At the HSE06 hybrid DFT level, an O vacancy with added NH near the interface of amorphous Al2O3 on amorphous In3GaZn2O8 (a-In3GaZn2O8 side of interface 1, d = 0.4 Å) (remark: one site in one model; shallow levels aren't counted; the passivant doesn't stay bonded at the defect; includes a wider rearrangement of the stack; a more oxidized form may be more stable) shows a stable charge state at the VBM of amorphous In3GaZn2O8 of 6 e.
According to r2SCAN meta-GGA, V_O–N complex near the a-HfO2/a-In3GaZn2O8 interface (a-In3GaZn2O8 side of interface 1, d = 0.5 Å) (remark: one site in one model; shallow levels aren't counted; the passivant doesn't stay bonded at the defect; includes a wider rearrangement of the stack; a more oxidized form may be more stable) has a stable charge state at the VBM of amorphous In3GaZn2O8 of 5 e.